Computed values

DFT (LDA) gives SnGe3C8 in P3m1 (remark: doubtful: it includes the strain energy of another functional's geometry) a ΔEf of 1.02 eV/atom.